First-principles data

In-substituted wurtzite Zn0.67Mg0.33O (cation-site fraction 4.17%) with compensating cation vacancies (cation-site fraction 2.08%) (unstressed, one Zn29Mg16In2O48 SQS, uniform polarity inversion across the flat-layer hexagonal state) was studied in PBEsol (remark: not checked against measurements), where its polarization reversal barrier equals 36.7 meV per formula unit, its energy of the polarization-reversed state with respect to the starting state, for a fixed dopant arrangement equals -0.1 meV per formula unit and its spontaneous polarisation along c, taken as half the switched charge equals 76.0 μC/cm2.
HCOO* on Ru(10-15) at an acac precoverage of 1.8 nm⁻² (1.69 nm² cell, acac: acetylacetonate) was studied in rev-vdW-DF2, where its adsorbate net charge from Bader charge analysis equals -0.59 e, its ΔΦ_ads equals 0.23 eV and its largest harmonic frequency of the adsorbed species equals 2950 cm⁻¹.
An O atom (bonded to 2 In and 2 Zn; 3.09 Å from the defect) at an O vacancy holding two H (charge 0; as two H on metals; the missing O was bonded to 2 In and 2 Zn; nearest metals Zn at 2.0 Å, In at 2.1 Å, Zn at 2.5 Å, In at 2.7 Å and In at 3.4 Å) in amorphous oxide of In and Zn in the atomic ratio 1:1 was studied in r2SCAN (remark: not checked against measurements; a learned potential made the glass; the structure isn't a minimum in HSE06; with the core hole its sign may differ), where its initial-state chemical shift of the O 1s binding energy from its mean in the defect-free film equals -0.15 eV and its initial-state O 1s core-level shift (CLS) from the same atom's binding energy in the pristine structure equals -0.07 eV.
A C atom (bonded to H and 2 C, and to 3 W of the surface) of intact adsorbed ZrCp(NMe2)3 on pristine W(110) (adsorption density 0.88 nm⁻²) was studied in PBEsol ΔSCF on r2SCAN+rVV10 geometries (remark: its lab check passed, but had no case like this; partly dissociated, with a bond stretched by over 18%), where its C 1s core-level binding energy relative to EF (calibrated against one experimental peak) equals 284.84 eV.
Within BEEF-vdW on rescaled rev-vdW-DF2 geometries, the N-terminated ε-TaN(10-11) surface with one N atom of its top plane replaced by Cu (relaxed Cu position: off-site) (remark: the same calculation in rev-vdW-DF2 missed its lab check on pure metals; metastable, as the impurity lies lower away from the site) is found to have a Cu-for-N substitution energy vs. solid Cu (Cu source) and NH3(g) less 3/2 H2 (N sink) of 2.20 eV and a ΔE_seg (this site minus the equivalent site at 4.8 Å depth) of -4.30 eV.
An O atom (in O2Ru; bonded to Ru, and to Si of the surface) of reacted RuO4 (split into O2Ru (on Si) and 2 × O (on Si)) on dimerized Si(100) (2×1) with a monolayer of F, one on each dimer atom (adsorption density 0.85 nm⁻²) was studied in r2SCAN ΔSCF on r2SCAN+rVV10 geometries (remark: not checked against measurements; other products may be lower; less sure, as electrons probably drifted into a level that the hole pulls down), where its O 1s core-level shift (CLS) from the line of O bound to Ru in gas-phase RuO4 equals -2.31 eV and its final-state contribution to the O 1s core-level shift relative to O bonded to Ru in gas-phase RuO4 equals -2.63 eV.
the first transition state in the aqueous oxidation of the Si-Ge bond of Si(OH)3-GeH3 (a cluster model of SiGe) by H2O2 with F⁻ (3 further explicit waters, etchant at 1 mol/L, its parts already together, multistep oxidation; at this point: Si-F forms) was studied in ωB97M-V/SMD//B3LYP-D4, where its Si–Ge(leaving group) Wiberg bond index equals 0.88, its partial charge on the central Si from IAO population analysis equals 1.56 e, its leaving-germanium IAO charge equals 0.14 e and its Wiberg index of the developing Si···F bond equals 0.19.
the reaction Si2Cl6* → 2 SiCl3* on Si-terminated TaSi2(10-12) precovered with 17.7 Ta per nm² (1.53 nm² cell) was studied in RPBE//rev-vdW-DF2 (remark: the layer has a lower arrangement that the search missed; only an estimate, as no saddle converged; a reactant or product has no intact minimum), where its Ea,app (from the gas-phase reactant) equals -0.33 eV.
an unsupported 6-cation-layer HfO2 (001) slab cleaved from the monoclinic P21/c phase (2×1 lateral cell (53 Å²), no adsorbates, 1 substitutional Ba at Hf sites and 1 V_O, dopants in the subsurface cation layer) was studied in PBEsol on r2SCAN+rVV10 geometries (remark: the same calculation in r2SCAN+rVV10 missed its lab check), where its Ba segregation energy relative to the film center, negative if favourable equals -1.415 eV per Ba.
A substitutional beryllium atom adjacent to a native carbon interstitial in cubic C (Fd-3m) (charge -1, spin 1/2, about C1 symmetry, nucleus: C with 3 C at 1.51 to 1.53 Å and 1 Be at 1.65 Å, 2.25 Å from the atom with the most spin) was studied in HSE06 (remark: this charge is never the stable one), where its A(¹³C) principal value (smallest in magnitude) equals 49.0 MHz, its middle principal component of the carbon-13 HFC tensor (ordered by magnitude) equals 50.1 MHz, its largest-magnitude principal component of the carbon-13 HFC tensor equals 70.3 MHz and its core contribution to A_iso(¹³C) equals -6.49 MHz.
Ru on In's site in InAl3As4 (P-43m) (an ordered alloy) was studied in r2SCAN, where its dNN(Ru–As) at q = -2 equals 2.46 Å and its off-center distance of the Ru dopant, charge state -2 equals 0.01 Å.
Within RPBE, a single Mn atom adsorbed on the bare (001) surface of W2N in the tetragonal β-Mo2N structure (allowing chemical reaction with the surface) (remark: the same calculation in r2SCAN+rVV10 missed its lab check; it reacts with the surface, and a lower structure may well be missing; the surface is metastable, as it has a lower form) is found to have an Eb = E_slab + E_atom − E_slab+atom of 3.41 eV.
a Si vacancy with added 2 H near the interface of HfSiO4 on Si(001) (3.1 Å into the Si from interface 1, the upper (001) face of Si against HfSiO4) was studied in HSE06 (remark: one site in one model; this method missed its lab check), where its isotropic hyperfine coupling constant A_iso of the 29Si nucleus with the most spin density, charge state -1 equals -532.1 MHz.
the gas-phase protolysis MoF5 + HCOOH → Mo(HCOO)F4 + HF was studied in transition-state theory with Eckart tunneling on r2SCAN-D4//ωB97X-D3(BJ) (remark: the same calculation in ωB97M-V missed its lab check on rates; a lower saddle may exist; overstated, as the saddle lies below the reactants), where its log10 rate constant (cm3 molecule-1 s-1, 100 °C, high-P limit) equals -13.6, its log10 rate constant (cm3 molecule-1 s-1, 200 °C, high-P limit) equals -13.8, its log10 rate constant (cm3 molecule-1 s-1, 300 °C, high-P limit) equals -13.9 and its log10 rate constant (cm3 molecule-1 s-1, 400 °C, high-P limit) equals -13.9.
Within r2SCAN+rVV10, CaTiO3 (perovskite, 8 f.u. cell, 1 In in place of Ti, 1 F in place of O) (lowest-energy config. found, stress σ = 0, s.g. P1) (remark: not checked against measurements) is found to have a mean bond distance around Ca of 2.448 Å, a shortest Ca–X bond (X = any bonded atom) of 2.263 Å, a Ca-site ECoN of 7.3, a maximum Ca displacement from the ideal position of 0.36 Å, a mean bond distance around Ti of 1.949 Å and a shortest Ti–X bond (X = any bonded atom) of 1.787 Å.
Within HSE06 on r2SCAN geometries, an O atom (bonded to 3 In and 1 Ga; 3.12 Å from the defect) at an O vacancy holding one H (charge +1; as H on metal; the missing O was bonded to 2 In and 2 Zn; nearest metals Zn at 1.7 Å, Zn at 1.8 Å, In at 2.5 Å, In at 2.7 Å and Zn at 3.6 Å) in a-In–Ga–Zn–O with cation ratio In:Ga:Zn = 3:1:1 (remark: such values missed their lab check; a learned potential made the glass) is found to have a ¹⁷O C_Q of 4.64 MHz.
B trapped at a vacancy of Nb in Nb4N3 (I4/mmm) (the lowest of the inequivalent Nb sites, B next to 5 Nb, including the vacancy's formation, B taken from α-rhombohedral B, removed Nb referred to the pure element) was studied in PBEsol on rescaled r2SCAN geometries (remark: not checked against measurements; a site further from the vacancy may bind it more), where its dissolution energy neglecting zero-point vibrations equals 1.18 eV.
An N atom (bonded to 2 C and Zr) of intact adsorbed ZrCp(NMe2)3 on pristine Al(111) (adsorption density 0.91 nm⁻²) was studied in r2SCAN+rVV10 (remark: partly dissociated, with a bond stretched by over 18%), where its minimum N–C bond length equals 1.45 Å, its max. N-C bond distance equals 1.46 Å, its r(N-Zr) equals 2.09 Å and its height relative to the topmost heavy atom of the surface before adsorption equals 4.3 Å.
Within ωB97M-V//ωB97X-D3(BJ), the gas-phase reaction Ru(dmbd)(CO)2 + SiH3NHSiH3 → RuH(N(SiH3)2)(dmbd)(CO)2 (second reactant: a molecular model of an imide bridge; surface modeled: silicon nitride; dmbd: 2,3-dimethylbutadiene) (remark: not checked against measurements; the new group bends back onto the metal, which a surface may not allow; an atom bridges the metal and another atom in the product) is found to have a H(products) − H(reactants) at 298 K of -25.8 kJ mol⁻¹, a ΔGr at 1 bar and 100 °C of 48.5 kJ mol⁻¹, a ΔGr at 1 bar and 200 °C of 68.2 kJ mol⁻¹, a ΔGr at 1 bar and 300 °C of 87.8 kJ mol⁻¹ and a ΔGr at 1 bar and 400 °C of 107.1 kJ mol⁻¹.
Within B3LYP-D4/C-PCM, the third transition state in the aqueous cleavage of the Si-Si bond of Si(OH)3-Si(OH)3 (a cluster model of silicon) by OH⁻ (3 further explicit waters, etchant at 1 mol/L, associative path; at this point: 2 H transfers) is found to have a Si–Si_LG distance (LG: leaving group) of 3.941 Å and an imaginary frequency magnitude of 1252 cm⁻¹.
the elementary step CH3OH* → CH2OH* + H* on CH2CHCH2-covered Mo(321) with 2.7 preadsorbed CH2CHCH2 per nm² (slab cell with a surface area of 1.11 nm²) was studied in harmonic transition-state theory on RPBE//rev-vdW-DF2 (remark: the layer rearranges into a higher form than its reference, and a lower one may exist; the reactant is unbound in this method, so this means little), where its log10 of the forward rate constant in s⁻¹ at 200 °C equals 3.3, its log10 of the forward rate constant in s⁻¹ at 300 °C equals 5.0 and its log10 of the forward rate constant in s⁻¹ at 400 °C equals 6.1.
Within r2SCAN, interstitial Ta in Al8SbAs7 (F-43m) (an ordered alloy) is found to have a net atomic charge of Ta from Bader analysis, defect charge state +2 of 0.61 e, a net atomic charge of Ta from Bader analysis, defect charge state +1 of 0.23 e and a net atomic charge of Ta from Bader analysis, defect charge state 0 of -0.04 e.
Within r2SCAN with semicore states, an O atom (bonded to 1 In and 3 Zn at 1.87 to 2.24 Å) in a-In–Ga–Zn–O with cation ratio In:Ga:Zn = 1:1:4 (quenched structure 5, no defects) (remark: such values missed their lab check; a learned potential made the glass; the sign means little, as η is near 1) is found to have a ¹⁷O C_Q of 1.97 MHz.
La on Hf's site next to Ti on Hf's site in HfZrO4 (Pc) (polar orthorhombic phase, Hf and Zr in alternate (001) planes, charge 0, spin 1/2, about C1 symmetry, nucleus: O with 2 Hf at 2.05 to 2.13 Å and 1 Zr at 2.18 Å, 2.68 Å from the atom with the most spin) was studied in PBEsol on HSE06 geometries (remark: a lower, rearranged state exists), where its a_iso(¹⁷O) equals -5.31 MHz, its A_dip(¹⁷O) (A∥ = A_iso + 2A_dip) equals -10.4 MHz, its nuclear quadrupole coupling constant of ¹⁷O equals 0.75 MHz and its N↑ − N↓ in the atom's Voronoi cell equals 0.065 electrons.